Computed values

chlorine loss from adsorbed SiHCl2 (SiHCl2* → SiHCl* + Cl*) on the Si/Ti-terminated C54-TiSi2(131) slab with bulk axes a < b < c; RPBE//rev-vdW-DF2 (remark: not checked against measurements); reaction energy at infinite separation of the adsorbed species -0.94 eV